Simulation summary

When CuScSe₂ in P3m1 is calculated with r²SCAN+D4, the volume per atom is 21 Å³/atom.
When BiCoF₆ in P1̄ is calculated with r²SCAN+U, the calculated band gap is 1.9 eV.